First-principles data

| Compound | Symmetry | Case | Functional | Remark | Result |
|---|---|---|---|---|---|
| Ga-site vacancy close to the Al2O3/In0.5Ga0.5As(001) interface (As-terminated substrate) | - | depth 2.4 Å into In0.5Ga0.5As from interface 1 (top As-terminated In0.5Ga0.5As(001)/Al2O3 interface), bonded to 4 As | TASK | one site in one model; a metastable level in HSE06; includes a wider rearrangement of the stack; the carrier is trapped on other atoms nearby; not converged with the cell's size; the same calculation in HSE06 missed its lab check | E(-1/-2) − EV, with EV of In0.5Ga0.5As 0.77 eV; E(-2/-3) − EV, with EV of In0.5Ga0.5As 0.64 eV |
| WC (tungsten monocarbide) | P-6m2 | free-standing (0001) slab, 0.71 nm thick,, 5 atomic planes, W termination on each side, ordered Cl adsorption on the top surface at 6.8 atoms nm⁻² | r2SCAN | this method missed its lab check on elements' work functions | mean work function φ (upper and lower surfaces) 4.24 eV |
| monoclinic hafnium(IV) oxide | - | interstitial Li neighboring Hf-site Sn, charge 0, spin 1/2, about C1 symmetry, nucleus: O with 2 Hf at 2.03 to 2.12 Å, 1 Sn at 2.18 Å and 1 Li at 2.21 Å, 2.18 Å from the atom with the most spin | HSE06 | this charge is never the stable one | p-orbital spin population in the atom's PAW sphere 0.057 electrons |
| added Al atom in a-Hf2Si2O5N2 | - | charge state +1, averaged over cells | DD-PBE0 on r²SCAN geometries | not checked against measurements; a learned potential made the glass; a lower path may be missing; charge or spin leaves the guest in some cells | Em for migration 10 Å away from the lowest-energy site 3.76 eV |
| Al3Sc (scandium trialuminide) | Pm-3m | L1_2, 2 GPa constant triaxial tension, additional tensile load along [100], other stress components relaxed, stress and strain referenced to the state under hydrostatic tension | r2SCAN | past the first instability in r2SCAN | shortest Al–Al bond length at peak stress among bonds present in the unstrained crystal 2.82 angstrom; longest Al–Al bond length at peak stress (bonds as defined in the unstrained crystal) 3.30 angstrom; minimum Al–Sc distance at maximum stress among atoms that are neighbors in the unstrained crystal 2.82 angstrom; longest Al-Sc distance at maximum stress among pairs that are neighbours in the undeformed lattice 3.30 angstrom |
| non-crystalline HfO2 layer over a non-crystalline SiO2 underlayer | - | O vacancy with added 2 F (charge 0; 0.5 Å into the amorphous HfO2 from the interface; nearest its centre are Hf at 1.3 Å, O at 1.4 Å and F at 1.8 Å) in a stack | PBEsol on HSE06 geometries | atoms' shifts narrowly missed their lab check; one small model of the interface; includes a wider rearrangement of the stack | initial-state Hf 4f XPS shift produced by the defect at a single atomic site 1.3 Å from its center 0.15 eV; initial-state O 1s XPS shift produced by the defect at a single atomic site 1.4 Å from its center -0.21 eV; initial-state O 1s XPS shift produced by the defect at a single atomic site 1.9 Å from its center 0.16 eV; initial-state Si 2p XPS shift produced by the defect at a single atomic site 2.5 Å from its center 0.96 eV; initial-state O 1s XPS shift produced by the defect at a single atomic site 2.7 Å from its center 0.49 eV; defect-induced ΔEB(O 1s) (initial state, one atom 2.8 Å from the defect center, lower of 2 distinct values there) 0.01 eV |
| C (carbon) | Fd-3m | substitutional N atom neighboring a substitutional Mg atom, ground-state structure at each charge state q | DD-r²SCAN | - | (+/0) CTL above the VBM 1.44 eV; ∂(ε(+1/0) − E_VBM)/∂P 0 meV/GPa; pressure coefficient of the (+1/0) transition level relative to the conduction band, as depth below the CBM 5 meV/GPa |
| rearranged form of bare monoclinic ZrO2(001), after replacing 2.8 O per nm² by 2 Cl each | - | removal of one surface atom as ZrCl4(g), 1.07 nm² cell | rev-vdW-DF2//r²SCAN+rVV10 | not checked against measurements; a rebuilt layer, which a real surface needn't reach; an upper bound | lowest-energy removal cost among the sites examined, any ligands taken off the surface 3.93 eV |
| wurtzite-type AlN(0001) capacitor with Ti-terminated TiN(111) electrodes at zero bias | - | 8 cation planes thick, rock-salt TiN strained to fit the film, abrupt single-domain model, with 1/3 N removed for each outermost cation at its top interface | PBEsol on r²SCAN+rVV10 geometries | not checked against measurements; sensitive to spin; such voltages were far off in lab checks, mostly with the wrong sign | internal bias voltage at zero displacement field (top minus bottom electron barrier height) -0.75 V |
| Ru(dmbd)(CO)3 adsorbed on Al/Ru-terminated RuAl(110) | - | dmbd: 2,3-dimethylbutadiene | optB88-vdW//rev-vdW-DF2 | the same calculation in rev-vdW-DF2 missed its lab check; some starts fell apart, so it may be short-lived | E_ads (negative if bound) -2.82 eV; formation energy w.r.t. Ru(s) + CH4(g) + H2O(g) + H2(g) 8.04 eV |
| diffusion of the pair of substitutional Sb and a vacancy on Si sites along the coincidence interface of C54 TiSi2(001) with Si-terminated 3C-SiC(111) | - | lattice-matched with 3:7 surface cells at a relative rotation of 10.7°, SiC lattice strained 1.6% and 1%, lattice parameters ordered a < b < c | PBEsol | the same calculation in r2SCAN missed its lab check; an idealized interface | migration barrier Em, [110] direction 1.95 eV; in-plane migration barrier perpendicular to [110] 1.95 eV; excess migration barrier over bulk for the easiest direction 0.94 eV; migration barrier in the easiest direction minus the bulk's, plus the segregation energy -1.09 eV |
| sixfold-coordinated site on GaF3(01-12) | - | reaction Ga(acac)3* → Ga vacancy + Ga(acac)3(g) at a top Ga atom (originally bonded to 6 F), simulation cell with a 2.01 nm² cross-section parallel to the surface | r²SCAN+rVV10 | not checked against measurements; a state may be metastable | E_des of the etch product 3.85 eV |
| seventh transition state in the aqueous cleavage of the Si-N bond of SiF2-NH in the ring SiF2NH(SiH2NH)2 (a cluster model of silicon nitride) by water (helped by H3PO4) | - | 3 further explicit waters, etchant at 1 mol/L, associative path; at this point: Si-N breaks | B3LYP-D4/C-PCM | - | d(Si–N) for the bond to the leaving group 2.386 angstrom; magnitude of the imaginary vibrational frequency 188 cm^-1 |
| InGaZnO4 (amorphous, quench rate = 270 K/ps) | - | In atom (with a share of the trapped electrons; neighbours O at 2.10, 2.14, 2.26, 2.29 and 2.61 Å; nearest metal Zn at 2.87 Å; 1.84 Å from the defect) at an O vacancy with one H 2.3 Å away (charge -1; as H on metal; the missing O was bonded to 2 In and 2 Zn; the metals nearest to the vacant site are Zn at 1.6 Å, In at 1.8 Å, Zn at 1.9 Å, In at 2.3 Å and Ga at 3.4 Å) | LAK on r²SCAN geometries | such values missed their lab check, which had only other elements; a learned potential made the glass; it may ionize in a larger cell; metals trap two of the electrons, and in HSE06 such forms are almost never as stable as charge +1 | nuclear quadrupole interaction constant C_Q(¹¹⁵In) 326 MHz; asymmetry parameter of the nuclear quadrupole interaction 0.78 |
| the reaction CH3CH(CH3)OH* → CH3CH(CH3)O* + H* on Ir(111) precovered with 1.9 (EtCp) per nm² | - | 1.61 nm² cell | r²SCAN+rVV10//rev-vdW-DF2 | the same calculation in rev-vdW-DF2 missed its lab check on clean surfaces' barriers | intrinsic activation energy of the surface step, from the adsorbed reactant 0.54 eV |
| H-decorated P_Si near the interface of a HfO2/SiO2 stack on Si0.75Ge0.25(001) strained to the Si lattice | - | 2.1 Å into Si0.75Ge0.25 from interface 1 (top (001) face of Si0.75Ge0.25, in contact with SiO2) | HISS | one site in one model; shallow levels aren't counted; includes a wider rearrangement of the stack | charge state stable throughout the band gap of Si0.75Ge0.25 0.00 e |
| AlN(0001), with three F for every four top Al atoms | - | surface Al atom (bonded to 3 N and F; 1.8 Å below the adsorbate-free surface's top heavy atom; Al-N 1.86 to 1.93 Å, Al-F 1.90 Å) beside intact adsorbed AlCl3, coverage 1.00 per nm² | r²SCAN ΔSCF on r²SCAN+rVV10 geometries | its lab check passed, but had no case like this; the slab has an unscreened polarization field; partly dissociated, with a bond stretched by over 18%; at best metastable, as a reacted form is lower; a bond of the surface opens | screening component of the substrate-referenced aluminum 2p3/2 binding-energy shift 0.29 eV |
| Ge-Ge bond oxidation of Ge(GeH3)3-GeH3 (germanium cluster model) by H2O2 with HF in aqueous solution | - | 3 extra explicit H2O, preassociated etchant at 1 mol/L, concerted oxidation | ωB97M-V/C-PCM//B3LYP-D4 | this method missed its lab check; the change with temperature is unreliable; B3LYP-D4 and ωB97M-V disagree, so the saddle may be misplaced; probably too high, as this functional overestimates saddles with a long O-O bond; ωB97M-V's barriers for Ge and SiGe are far above those from measured etch rates | log10(k_Eyring/s⁻¹) per bond at 80 °C with 1 mol/L pre-associated etchant -14.4 |
| Ti | P63/mmc | Ga on Ti's site at the I2 stacking fault on (0001) | PBEsol on r²SCAN geometries | not checked against measurements | E_seg at the site nearest the fault plane, negative for binding -0.248 eV |
| InAl3As4 | P-43m | K on In's site, an ordered alloy | HSE06 | - | (+/0) CTL above the VBM 0.44 eV; (+/0) CTL below the CBM 1.71 eV; (0/-) CTL above the VBM 0.81 eV; (0/-) CTL below the CBM 1.34 eV; (-/2-) CTL above the VBM 1.16 eV; (-/2-) CTL below the CBM 0.99 eV |
| HfZrO4 | Pc | N on O's site, on the O site with 2 Hf + 2 Zr neighbours at a mean 2.19 Å, net spin 1 μB at charge +6 and 0 μB at charge +5 | DD-r²SCAN | it has rearranged away from the named sites; one charge is never the lowest (negative U); an unsure charge correction; the carrier changes its orbital on the way; a lower structure may be missing; the host also self-traps holes; such barriers missed their lab check, and real ones can be far lower | ΔEb for hole capture, q = +5 (classical, from potential energy curves along the configuration coordinate) 0.13 eV; nonradiative hole capture barrier in the Marcus approximation, charge state +5 before capture 0.12 eV |
| alpha-GeSe | Pnma | Ce on Ge's site | r²SCAN+rVV10 with HSE06 band edges | a further charge may be stable; not checked against measurements | highest stable charge state 1 e; lowest stable charge state 0.00 e |
| oxygen vacancy (V_O) close to the interface of indium-terminated InAs(001) with Al2O3 | - | site bound to 1 Al and 2 In in InAs, 0.2 Å from interface 2, where its lower cation-terminated (001) face meets Al2O3 | HSE06 | one site in one model | net spin moment, q = 0 0.00 μ_B; nearest In–In spacing across the vacancy for q = 0 2.97 angstrom |
| In-Ga-Zn oxide (amorphous, 2:1:3 metal atomic ratio) | - | O atom (bonded to 3 In and 1 Zn; 2.92 Å from the defect) at an O vacancy holding one H (charge -1; as H on metal; the missing O was bonded to 3 In; nearest metals In at 2.1 Å, In at 2.6 Å, In at 2.6 Å, Ga at 2.6 Å and Ga at 3.1 Å) | r2SCAN | not checked against measurements; a learned potential made the glass; the structure isn't a minimum in HSE06; it may ionize in a larger cell; metals trap two of the electrons, and in HSE06 such forms are almost never as stable as charge +1; without the cell's charged background, about 0.2 eV higher per unit of positive charge; with the core hole its sign may differ | initial-state chemical shift of the O 1s binding energy from its mean in the defect-free film -0.04 eV; initial-state oxygen 1s core-electron binding energy minus that of the same atom without the defect -0.08 eV |
| an O vacancy with added 2 H near the interface of amorphous SiO2 on amorphous InGaZnO4 | - | 2.2 Å into the amorphous InGaZnO4 from interface 2 | HSE06 | one site in one model; the passivant doesn't stay bonded at the defect; this method missed its lab check | isotropic part of the 69Ga hyperfine tensor at the atom with the largest spin, charge state +3 2067.7 MHz |
| 4H-carborundum | P63mc | Si-site Mg neighboring Si-site As, 4H polytype, charge -1, C1 symmetry, local vibrational mode: the 2nd highest of 5, mostly of atoms other than the defect's Mg, in a phonon gap | PBEsol at r²SCAN's lattice | its lab check passed, but had no case like this; the structure may be metastable in r2SCAN | ω_harm 693 cm^-1 |
| the reaction Ru(C6H6)(chd)* → Ru(cyclo[CCHCHCHCHCH])(chd)* + H* on Ru(0001) precovered with 7.5 CO per nm² | - | 1.59 nm² cell, chd: 1,3-cyclohexadiene | RPBE//rev-vdW-DF2 | this method puts whole depositions too far uphill; an adsorbate's ring lies on the surface, and has nearly left its metal | energy change of the surface reaction, each species adsorbed on its own -0.41 eV |
| amorphous gallium-zinc oxide (1:5 Ga:Zn) | - | O atom (neighbours Ga at 1.85 Å (which has 4 O), Zn at 1.93 Å (4 O), Zn at 1.96 Å (4 O); 3.1 Å from the defect) at an O vacancy (charge 0; the missing O was bonded to 4 Zn; nearest metals Zn at 1.6 Å, Zn at 1.7 Å, Zn at 1.9 Å, Zn at 2.4 Å and Zn at 3.1 Å) | r²SCAN with a full core hole | such values missed their lab check; a learned potential made the glass | O K-edge absorption onset shift relative to the same atom without the defect -0.20 eV; O K-edge absorption centroid shift relative to the same atom without the defect 0.23 eV |
| the gas-phase ligand exchange ReF6 + Al(C2H5)3 → Re(C2H5)F5 + Al(C2H5)2F | - | - | ωB97M-V//ωB97X-D3(BJ) | - | κ_Eck at 100 °C for the highest-lying TS 1; κ_Eck at 200 °C for the highest-lying TS 1; κ_Eck at 300 °C for the highest-lying TS 1; κ_Eck at 400 °C for the highest-lying TS 1 |
| gas-phase dissociation Te(NEt2)(OH) → Te(NEt2) + OH | - | - | ωB97M-V//ωB97X-D3(BJ) | not checked against measurements | D_0 2.71 eV |
| alpha-aluminum(III) oxide | - | Al-site Zr neighboring Al-site Ca, charge +2, spin 1, about C1 symmetry, nucleus: Zr with 6 O at 2.00 to 2.10 Å, part of the defect, 5.35 Å from the atom with the most spin | PBEsol on HSE06 geometries | - | CQ(⁹¹Zr) -26.8 MHz; ∫(ρ↑ − ρ↓) dV over the atom's Voronoi cell -0.001 electrons |
| amorphous gallium-zinc oxide (2:1 Ga:Zn) | - | Zn atom (bonded to 4 O; 3.96 Å from the defect) at an O vacancy (charge 0; the missing O was bonded to 3 Ga; nearest metals Ga at 1.4 Å, Ga at 1.9 Å, Ga at 2.7 Å, Zn at 3.2 Å and Ga at 3.5 Å) | LAK on r²SCAN geometries | such values missed their lab check; a learned potential made the glass; the sign means little, as η is near 1 | C_Q(⁶⁷Zn) -16.9 MHz |